Calculated properties

PET-MAD-S 1.6 (machine-learned potential) gives KGaPo2 in I4/mcm a bulk modulus of 21 GPa.
PET-OMAD-S (machine-learned potential) gives BaSrAuSb in F-43m a bulk modulus of 38 GPa.